Calculated properties

mBEEF gives D019 yttrium trialuminide a mean atomic volume of 19.5 Å3/atom. r2SCAN+SOC gives LiGeP2 in I-42d a mean atomic volume of 20.7 Å3/atom. optB88-vdW gives TiSnSi₂O₇ in C2, monoclinic a mean atomic volume of 12.1 Å3/atom. PET-MAD-S 1.6 (machine-learned potential) predicts that ZnSiN2 in R-3m (+1.6% uniaxial strain along [0001]) has a mean atomic volume of 8.6 Å3/atom.